Calculated properties

Task: estimate the r²SCAN result for A15 vanadium-gallium.
Answer: electronic DOS at the Fermi energy 0.85 per eV per atom

Q: What does r²SCAN give for MgLaN3 [No. 2]?
A: The electronic DOS at the Fermi energy is 0.19 per eV per atom.